{"compound": "YAlC", "space_group": "Cmcm, No. 63", "system": "(110) slab, t_film = 9.7 Å", "method": "HSE06", "remark": "doubtful: it includes the strain energy of another functional's geometry", "surface energy [J/m^2]": 2.2}
{"compound": "ScHfRhZn", "space_group": "P4mm, No. 99", "system": "(110) slab, t_film = 9.1 Å", "method": "HSE06", "remark": "doubtful: it includes the strain energy of another functional's geometry", "surface energy [J/m^2]": 1.5}